Calculated properties

Cs4Zn3CrO8 (P-4), (112) surface, no spin
functional: r2SCAN
surface energy: 0.36 J m⁻²

delta-titanium dihydride, (111) surface
functional: r2SCAN
surface energy: 1.35 J m⁻²

lithium hydride (F-43m), (110) surface
functional: r2SCAN
surface energy: 0.50 J m⁻²

Hg2SnSiAs4 (I-4), (101) surface
functional: r2SCAN+rVV10
surface energy: 0.67 J m⁻²

Ni2CoV3Si3 (P21/c), (11-1) surface
functional: r2SCAN
surface energy: 2.53 J m⁻²

W2Re10C7 (R-3m), (10-11) surface
functional: r2SCAN
surface energy: 3.70 J m⁻²

PdNb3 (Pm-3n), (321) surface
functional: r2SCAN
surface energy: 2.48 J m⁻²

Co4CrTi3Si4 (Pm), (10-1) surface
functional: PBEsol
surface energy: 2.49 J m⁻²